First-principles data

1. rhombohedral Al7Au3Sc (R-3c, No. 167): r²SCAN Sc 3d projected DOS at the Fermi level (states/eV per Sc atom) 0.36, Au 5d projected DOS at the Fermi level (states/eV per Au atom) 0.034, Al 3p projected DOS at the Fermi level (states/eV per Al atom) 0.16
2. tetragonal AlIn3Hf12 (P4/mmm, No. 123): r²SCAN CIELAB lightness 81, color coordinate a* 2, b* coordinate in CIELAB colour space 4, colour coordinate C* (CIELAB) 5